Q: What does r²SCAN give for a (1 0 0)-oriented surface of cubic CoBe5 (F-43m) (top layer a half layer of Be, then 2 Be)?
A: The surface energy γ is 2.66 J m-2.

Task: estimate the r²SCAN result for a (1 1 0)-oriented surface of orthorhombic lanthanum dititanate (Cmc21) (top layer O, then Ti and O).
Answer: surface energy γ 1.07 J m-2

Task: estimate the r²SCAN result for the (0001) surface of YSi2 (P6/mmm) (ending in half a plane of Si over Y).
Answer: surface energy γ 1.17 J m-2

Q: What does r2SCAN+rVV10 give for a (0 0 1)-oriented surface of orthorhombic SrAg2SiSe4 (I222) (top layer Ag, then 2 Se)?
A: The surface energy γ is 0.50 J m-2.

Task: estimate the r2SCAN+U result for a (0 0 1)-oriented surface of monoclinic BaV3O8 (P21/m) (top layer O, then O and V).
Answer: surface energy γ 0.54 J m-2

Q: What does r²SCAN give for the (001) surface of AgV2(P2O7)2 (P-1) (ending in half a plane of AgV over O)?
A: The surface energy γ is 1.27 J m-2.

Task: estimate the r²SCAN result for a (0 1 1)-oriented surface of monoclinic Pd(SeO3)2 (P21/c) (top layer O, then Se and O).
Answer: surface energy γ 0.74 J m-2

Task: estimate the r²SCAN result for a (0 1 0)-oriented surface of orthorhombic VCr2Ga (Ama2) (top layer a half layer of Ga, then VCr).
Answer: surface energy γ 2.12 J m-2

Q: What does r2SCAN+rVV10 give for a (0 0 1)-oriented surface of orthorhombic Sr3Ag4Sb4 (Immm) (top layer a half layer of SrSb2, then Sr)?
A: The surface energy γ is 0.98 J m-2.

Q: What does r2SCAN+U give for a (0 1 0)-oriented surface of triclinic K2Mn(SO4)2·2H2O (P-1) (top layer H, then O)?
A: The surface energy γ is 0.16 J m-2.

Task: estimate the r2SCAN+rVV10 result for a (0 1 0)-oriented surface of triclinic C10H15CaNO9P2 (P-1) (top layer H, then O, 3 H, H2O2, H, C2H and CaC4HO4).
Answer: surface energy γ 0.29 J m-2

Task: estimate the r²SCAN result for the (01-12) surface of Mg3N2 (R-3c) (ending in Mg over N).
Answer: surface energy γ 1.39 J m-2

Q: What does r²SCAN give for a (1 1 0)-oriented surface of cubic palladium (Fm-3m) (top layer a half layer of Pd, then Pd)?
A: The surface energy γ is 1.81 J m-2.
Experimentally, Pd (fcc, Fm-3m) has a mean surface energy of 2.1 J/m².

Task: estimate the r²SCAN result for a (1 0 1)-oriented surface of alpha-diplatinum silicide (top layer Pt, then Si).
Answer: surface energy γ 1.41 J m-2

Q: What does r²SCAN give for a (1 0 0)-oriented surface of anatase (titanium dioxide) (top layer TiO2, then TiO2)?
A: The surface energy γ is 0.83 J m-2.
Measurements on TiO2 (anatase, I41/amd) find a mean surface energy of 0.7 J/m².

Task: estimate the r²SCAN result for a (11-20)-oriented surface of hexagonal lanthanum fluoride (P63cm) (top layer a half layer of F, then F).
Answer: surface energy γ 0.64 J m-2

Q: What does r²SCAN give for a (1 0 1)-oriented surface of monoclinic CdSbS2Br (C2/m) (top layer S, then S and Br)?
A: The surface energy γ is 0.19 J m-2.

Task: estimate the r²SCAN result for a (0 1 1)-oriented surface of orthorhombic Nd3TaO7 (C2221) (top layer O, then O, O and 2 O).
Answer: surface energy γ 0.95 J m-2

Task: estimate the r²SCAN result for the (101) surface of Sc3As2 (Pnma) (ending in Sc over Sc and ScAs2).
Answer: surface energy γ 1.25 J m-2

Q: What does r²SCAN give for a (1 0 1)-oriented surface of tetragonal YbRh2Ge2 (I4/mmm) (top layer a half layer of Yb, then Rh)?
A: The surface energy γ is 1.65 J m-2.

Task: estimate the r²SCAN result for a (0 0 1)-oriented surface of monoclinic Gd3CoNi (C2/m) (top layer Gd, then Gd and Co).
Answer: surface energy γ 0.73 J m-2

Q: What does r2SCAN+rVV10 give for the (001) surface of Nd2BiN (P4/nmm) (ending in Nd over Bi)?
A: The surface energy γ is 0.48 J m-2.

Task: estimate the r²SCAN result for the (11-2) surface of La5Ti2O12 (C2/m) (ending in O over TiO4, O and 5 La).
Answer: surface energy γ 0.61 J m-2

Q: What does r2SCAN+rVV10 give for the (100) surface of Cu2ZnSnTe2Se2 (C2) (ending in half a plane of Cu over TeSe)?
A: The surface energy γ is 0.45 J m-2.

Q: What does r²SCAN give for a (1 2 1)-oriented surface of orthorhombic Sr3Mg4In4 (Immm) (top layer Mg, then In)?
A: The surface energy γ is 0.70 J m-2.

Q: What does r²SCAN give for the (10-11) surface of Ba3FeN3 (P63/m) (ending in Ba over Ba and N)?
A: The surface energy γ is 0.55 J m-2.

Q: What does r²SCAN give for a (1 0 3)-oriented surface of tetragonal NdMn2Si2 (I4/mmm) (top layer Mn, then Si)?
A: The surface energy γ is 1.24 J m-2.

Task: estimate the r²SCAN result for the (010) surface of Mn3Pd7 (C2/m) (ending in Mn3Pd7 over Mn3Pd7).
Answer: surface energy γ 1.70 J m-2

Q: What does r2SCAN+rVV10 give for a (1 1 0)-oriented surface of monoclinic copper diselenite (C2/c) (top layer O, then Se and 2 O)?
A: The surface energy γ is 0.35 J m-2.

Task: estimate the r2SCAN+rVV10 result for a (0 1 0)-oriented surface of monoclinic AgZnInTe3 (Cm) (top layer AgZnInTe3, then AgZnInTe3).
Answer: surface energy γ 0.38 J m-2

Q: What does r²SCAN give for a (1 0 0)-oriented surface of monoclinic Ca2Rh3O8 (C2/m) (top layer Ca, then 4 O)?
A: The surface energy γ is 0.90 J m-2.

Q: What does r²SCAN give for a (1 0 3)-oriented surface of tetragonal NdAg2Ge2 (I4/mmm) (top layer Ag, then Ge)?
A: The surface energy γ is 0.93 J m-2.